Calculated properties

1. NH₂/NH₃-terminated AlN(0001), with NH₂ on 3/4 and NH₃ on 1/4 of the topmost Al atoms, reaction N-H* + HfCp(OMe)3 → N-Hf(OMe)3* + CpH (HfCp(OMe)3 = (cyclopentadienyl)trimethoxohafnium), 1.00 nm² of surface per supercell: ωB97M-V//r2SCAN+rVV10 (remark: not checked against measurements; the polar slab has an unscreened field) reaction energy (from the separated reactants to the adsorbed products) -1.14 eV, reaction energy (from the separated reactants to the separated products) -0.73 eV, reaction energy (from the separated reactants to the separated products, with the surface annealed) -0.91 eV, desorption energy of the gaseous product 0.41 eV
2. methylated amorphous SiO2 (a model of SiOCH), with 2.8 Si-CH3 and 1.4 OH per nm², reaction [C2H3O2]* + Ru(chd)(CO)3 → [C2H3O2]Ru(chd)(CO)2* + CO (Ru(chd)(CO)3 = tricarbonyl(1,3-cyclohexadiene)ruthenium) at a full inhibitor layer of acetic acid (bound by AcOH + OH* → C2H3O2* + H2O; 0.7 per nm²), 1.45 nm² cell: optB88-vdW//r2SCAN+rVV10 (remark: not checked against measurements; one patch of a glass that a learned potential made; the slab may have a lower form) reaction energy (from the separated reactants to the adsorbed products) 0.78 eV, reaction energy (from the separated reactants to the separated products) 0.94 eV
3. the reaction TiH(NH2)F* → TiH(NH2)* + F* on N/Ti-terminated TiN(100): optB88-vdW//rev-vdW-DF2 (remark: this method puts whole depositions too far uphill) reaction energy (each species adsorbed separately) 1.00 eV
4. bare Ru(0001) surface, reaction Ru(EtCp)(NC4H4) → Ru(EtCp)* + NC4H4* (Ru(EtCp)(NC4H4) = (ethylcyclopentadienyl)(pyrrolyl)ruthenium) at a full inhibitor layer of bis(dimethylamino)dimethylsilane (bound by SiMe2(NMe2)2 → SiC6H17N2* + ½ H2; 1.9 per nm²), less one molecule per cell,, 1.57 nm² of surface per supercell: rev-vdW-DF2//r2SCAN+rVV10 (remark: not checked against measurements) reaction energy (from the separated reactants to the adsorbed products) -2.24 eV
5. amorphous Si₃N₄ with surface densities of 4.3 NH₂ and 4.3 NH per nm², reaction [C4H8O]* + Ru(dmbd)(CO)3 → [C4H8O]Ru(dmbd)(CO)2* + CO (Ru(dmbd)(CO)3 = tricarbonyl(2,3-dimethylbutadiene)ruthenium) at a full inhibitor layer of butanal (bound by butanal → C4H8O*; 0.9 per nm²), 1.16 nm² of surface per supercell: ωB97M-V//r2SCAN+rVV10 (remark: not checked against measurements; a spectator ligand has slipped on or left its metal; its edge-sharing tetrahedra may be unusually reactive; one patch of a glass that a learned potential made; the slab has a lower form) reaction energy (from the separated reactants to the adsorbed products) 1.47 eV, reaction energy (from the separated reactants to the separated products) 1.75 eV
6. bare Mo(110), reaction TaCl5 → TaCl4* + Cl* at a full inhibitor layer of butanethiol (bound by BuSH → C4H9S* + ½ H2; 5.9 per nm²), less one molecule per cell,, 1.54 nm² cell: r2SCAN+rVV10 (remark: not checked against measurements) reaction energy (from the separated reactants to the adsorbed products) -0.51 eV
7. CHCHCHCHCHCH* → CHCHCHCHCHC* + H* on Rh(111): rev-vdW-DF2 (remark: not checked against measurements) reaction energy (each species adsorbed separately) -0.19 eV
8. reaction Al(C2H5)(Cp)* → Al(C2H5)* + (Cp)* on Al/Rh-terminated RhAl(110): rev-vdW-DF2 (remark: this method puts whole depositions too far uphill) reaction energy (each species adsorbed separately) 0.03 eV
9. H-covered Si₀.₅Ge₀.₅(100)-(2×1) in which both atoms of every dimer carry one H each, reaction Si-H* + aniline → Si-NHPh* + H2, 1.22 nm² of surface per supercell: ωB97M-V//r2SCAN+rVV10 (remark: not checked against measurements; one random arrangement of the alloy) reaction energy (from the separated reactants to the adsorbed products) -0.56 eV, reaction energy (from the separated reactants to the separated products) -0.48 eV, desorption energy of the gaseous product 0.08 eV
10. hydroxylated monoclinic ZrO2(-111), with 4.5 bridging OH per nm², reaction O-Zr(C5H5)(NMe2)2* + O → O-Zr(C5H5)(NMe2)(NMeCH2)* + OH (hydrogen abstraction by a radical; following O-H* + ZrCp(NMe2)3 → O-Zr(C5H5)(NMe2)2* + HNMe2; the grafted Zr is bonded to two O of the surface), 1.33 nm² cell: r2SCAN+rVV10 (remark: not checked against measurements) reaction energy (from the separated reactants to the separated products) -1.03 eV
11. elementary step Al(N(CH₃)₂)(C₂H₅)* → Al(C₂H₅)* + N(CH₃)₂* over γ-TiAl(110) with Al termination: optB88-vdW//rev-vdW-DF2 (remark: this method puts whole depositions too far uphill) reaction energy (each species adsorbed separately) 0.23 eV
12. Si₃₀C₁₀O₅₅H₃₀ model of organosilicate glass (SiCOH) with a methyl-to-silicon ratio of 1:3, reaction Si-O + NH3 → Si-NH2 + H-O of one molecule with one Si-O bond, at a typical Si–O–Si linkage of 132°, breaking bond 1.61 Å, target Si bonded to 4 O, leaving O to 2 Si: r2SCAN on r2SCAN+rVV10 geometries (remark: the same calculation in r2SCAN+rVV10 missed its lab check on reaction energies; the glass is a bond-switching model) reaction energy (from the free gas and the empty glass, negative if favourable) 1.16 eV
13. decomposition of adsorbed CHOH to adsorbed CH and OH over the Mo/N-terminated (001) surface of β-Mo₂N: RPBE//rev-vdW-DF2 (remark: not checked against measurements; the program warned about an electronic state) reaction energy (each species adsorbed separately) -1.69 eV
14. scission of surface-bound CH₂C(O)CHNC into surface-bound CH₂C(CH)O and CN on Cu(111): RPBE//rev-vdW-DF2 (remark: not checked against measurements) reaction energy (each species adsorbed separately) 0.28 eV
15. cyclo[CH(SiH₂)CHCHCHCH]* ⟶ (Cp)* + SiH₂* on NiSi(111) with mixed Ni/Si termination: optB88-vdW//rev-vdW-DF2 (remark: not checked against measurements) reaction energy (each species adsorbed separately) -0.38 eV
16. splitting of chemisorbed SiCl₃F into adsorbed SiCl₂F and a chlorine adatom on Si-terminated NiSi₂(111): RPBE//rev-vdW-DF2 (remark: not checked against measurements) reaction energy (each species adsorbed separately) -0.76 eV
17. MoOBr* dissociation to MoO* + Br* over the hexagonal MoSi₂(101̄1) surface with Si termination: RPBE//rev-vdW-DF2 (remark: this method puts whole depositions too far uphill; the surface itself rearranges) reaction energy (each species adsorbed separately) 0.36 eV
18. β-ZrF₄(100) plus one ZrF₄ formula unit, ligand transfer F* + Al(CH3)3 → CH3* + AlF(CH3)2, which hands CH3 to the added Zr atom (originally bonded to 6 F), periodic surface cell, 1.54 nm² in area: HSE06-D3(BJ)//r2SCAN+rVV10 (remark: not checked against measurements; the product has a lower form) reaction energy (from the separated reactants to the separated products) 0.84 eV, desorption energy of the gaseous product 2.42 eV
19. Al(CH₂CHCH₂)(C₂H₅)₂* dissociation into Al(C₂H₅)₂* and CH₂CHCH₂* on the Al/Ni-terminated NiAl(110) surface: optB88-vdW//rev-vdW-DF2 (remark: this method puts whole depositions too far uphill) reaction energy (each species adsorbed separately) -0.15 eV
20. W(110) + 3.5 Cl nm⁻² (terrace), etch step *WOCl2 + *Cl → WOCl3(g) (the W is an adatom, and takes Cl from the terrace), periodic surface cell, 1.13 nm² in area: RPBE//r2SCAN+rVV10 (remark: not checked against measurements; the product is barely a minimum) reaction energy (to the adsorbed products, before desorption) 0.65 eV
21. reaction C2H2* → 2 CH* on Si-terminated C54-TiSi2(111): optB88-vdW//rev-vdW-DF2 (remark: not checked against measurements) reaction energy (each species adsorbed separately) 0.25 eV
22. SiClCH₂CHCH₂* dissociation into CH₂CHCH₂* and SiCl* on the Co/Si-terminated CoSi(100) surface: optB88-vdW//rev-vdW-DF2 (remark: not checked against measurements) reaction energy (each species adsorbed separately) 0.26 eV
23. SiH₃N(CH₃)₂* → N(CH₃)₂* + SiH₃* on Si-terminated Mo₃Si(110): optB88-vdW//rev-vdW-DF2 (remark: not checked against measurements) reaction energy (each species adsorbed separately) 0.46 eV
24. surface reaction SiH₂N(C(CH₃)(NCH₃))(CH₃)(ads) → SiHN(C(CH₃)(NCH₃))(CH₃)(ads) + H(ads) on Co(0001): optB88-vdW//rev-vdW-DF2 (remark: not checked against measurements) reaction energy (each species adsorbed separately) -0.14 eV
25. Ge(001)-(2×1)-H surface, reaction BH3(g) + H* → BH2* + H2(g) (exchange with a surface group; the two bonds swap partners) at a surface Ge atom, slab model with a 2.56 nm² lateral cell: r2SCAN+rVV10 (remark: not checked against measurements) reaction energy (from the separated reactants to the separated products) -0.18 eV
26. amorphous HfO₂ with 6.7 OH/nm², reaction O-H* + HfI4 → O-HfI3* + HI at a full inhibitor layer of butanethiol (bound by BuSH + OH* → C4H9S* + H2O; 3.3 per nm²), less one molecule per cell,, 1.19 nm² of surface per supercell: optB88-vdW//r2SCAN+rVV10 (remark: not checked against measurements; one patch of a glass that a learned potential made) reaction energy (from the separated reactants to the adsorbed products) -1.10 eV
27. splitting of chemisorbed SiBr₂Cl into adsorbed SiBrCl and a bromine adatom on Si-terminated TaSi₂(101̄2): optB88-vdW//rev-vdW-DF2 (remark: not checked against measurements) reaction energy (each species adsorbed separately) -0.27 eV
28. reaction IrO(EtCp)* → Ir(EtCp)* + O* on Ir(111): optB88-vdW//rev-vdW-DF2 (remark: this method puts whole depositions too far uphill) reaction energy (each species adsorbed separately) -0.36 eV
29. otherwise H-covered 4H-SiC(000-1) with bilayer steps, reaction F* + H* → HF(g) (recombinative desorption) at an atom of a step's edge and a top atom bonded to it (Si-F and C-H), 2.62 nm² cell: r2SCAN+rVV10 (remark: not checked against measurements) reaction energy (to the separated products) 4.45 eV, reaction energy (to the adsorbed products, before desorption) 4.12 eV, desorption energy of the gaseous product 0.34 eV
30. CCCCC dissociation into CCCC and atomic C on the Al-terminated (001) surface of θ-CuAl₂: RPBE//rev-vdW-DF2 (remark: not checked against measurements; the surface itself rearranges) reaction energy (each species adsorbed separately) 0.48 eV
31. Si(100)-(2×1):Cl with one Cl on each dimer atom, etch step (*Ge)(*Si)(*SiCl)SiCl → the surface without it + SiCl2(g) (SiCl2 leaving, with its neighbour's Cl; Ge in place of one of the site's Si neighbours), periodic surface cell, 1.18 nm² in area: rev-vdW-DF2//r2SCAN+rVV10 (remark: not checked against measurements; for the first to leave a perfect terrace) reaction energy (to the adsorbed products, before desorption) 4.08 eV
32. InGaZnO₄ in non-crystalline form, reaction In-O + H2O → In-OH + H-O of one molecule with one In-O bond, one 2.12 Å bond, chosen for its low-lying saddle point, between the attacked In (bonded to 6 O) and the leaving O (bonded to 1 Zn and 2 In, at 116° and 138° to the bond): PBE0-D3(BJ) on r2SCAN+rVV10 geometries (remark: the same calculation in r2SCAN+rVV10 missed its lab check on reaction energies; a learned potential made the glass; other bonds change too; the search is unsure in glasses with a metal; the attacked bond doesn't fully break) reaction energy (from the free gas and the empty glass, negative if favourable) -0.39 eV